Calculated properties

alpha-OSn [No. 129], V_O-Na_Sn associate by r²SCAN (remark: at or just beyond a band edge in HSE06) → transition level above valence band (+1/-1) 0.38 eV
beta-CCuNS [No. 186], N_S defect by r²SCAN with HSE06 band edges → unpaired electrons (charge 0) 1, unpaired electrons (charge -1) 0.00
breyite (CaSiO3) [P-1], N on O's site, site 2i at 0.45 0.69 0.86 by HSE06 → emission width at 300 K (electron capture at charge 0) 0.84 eV
Mg2C3 [C2/m], (010) surface, ending in Mg2C3 over Mg2C3, from the bulk band edges by HSE06 → ionization potential 4.5 eV
Ba4GeAs3P [No. 218], configurationally random alloy by r²SCAN+rVV10 → formation energy -1.2 eV/atom
monoclinic Mg2NiO3 [No. 12], (111) slab, terminated by MgNiO2 over Mg2O2, from the bulk band edges by r²SCAN+U → ionization potential 5.4 eV
orthorhombic InP3Si [No. 62], C_P defect, 4c site (0.13, 0.25, 0.1), most favorable growth conditions for this defect by r²SCAN with HSE06 band edges → formation energy with Fermi level at valence band top (charge 0) 2.08 eV, formation energy with Fermi level at valence band top (charge -1) 2.09 eV
tetragonal O4SbV [No. 109], (100) slab, terminated by O over VSbO2 by r²SCAN → outer atoms move out from slab middle (O) -0.10 Å